| Crystal | System | Theory | Remark | Shortest bond length O-Hf [Å] | Longest bond length O-Hf [Å] | Bond length O-Ti (to the adsorbate) [Å] |
|---|---|---|---|---|---|---|
| clean m-HfO<sub>2</sub>(-111) | surface O atom (bonded to 3 Hf, and to Ti of the adsorbate; 1.1 Å below the adsorbate-free surface's top heavy atom) beside the adsorbed product of the step Ti(OiPr)4 → Ti(OiPr)3* + OiPr*, coverage 0.76 per nm² | r2SCAN+rVV10 | the product may have lower forms | 2.14 | 2.19 | 2.14 |